First-principles data

According to r2SCAN meta-GGA, V_O defect in the interface region of a-Y2O3 on a-SiO2 (distance to interface 1 = 3.7 Å, in a-Y2O3, Y coordination number 3) (remark: one site in one model; a lower structure may be missing; the same calculation in HSE06 missed its lab check) has a thermodynamic charge-state transition energy (+2/+1) measured from the valence band top of amorphous Y2O3 of 3.03 eV.